[r2SCAN+rVV10] tetragonal Cd3MgSe16Y8 [P-4m2, no. 115]: formation energy = -1.8 eV/atom
[r2SCAN] tetragonal Ba2NNb4O6 [I4/mmm, no. 139]: formation energy = -2.5 eV/atom
[r2SCAN] tetragonal Ce16Cu2O40Zr3 [P-4, no. 81]: density = 6.94 g/cm³, energy above competing phases = 51 meV/atom, cohesive energy = 6.79 eV/atom
[r2SCAN] triclinic Co3NiSi4 [P1, no. 1]: shear modulus = 103 GPa, Young's modulus = 268 GPa
[r2SCAN+rVV10] Y4PoTe5 [Fdd2]: magnetic moment = 0.0 μB/atom
[r2SCAN+rVV10] Cs2Cu2TiSnO6 [P2/c]: bulk modulus = 36 GPa
[r2SCAN] tetragonal GaPo2Rb [I4/mcm, no. 140]: shear modulus = 10 GPa, Young's modulus = 26 GPa
[r2SCAN] (010) orthorhombic BNbNi surface [Cmcm, no. 63], spin-unpolarized: surface energy = 3.0 J/m2